Substitutional Al on the C site in 4H-silicon carbide (space group P63mc, No. 186) (energetically preferred configuration in each charge state) was studied in HSE06 hybrid DFT (remark: the same atoms are lower as another defect; it may have changed its form; not checked against measurements), where its formation energy at -1% strain under [100] uniaxial stress relative to the unstrained crystal, charge state 0, energetically most favourable orientation equals 93 meV.